{"compound": "AgAu5Se3", "space_group": "#11", "method": "r2SCAN+rVV10", "net spin moment [μB/atom]": 0.00}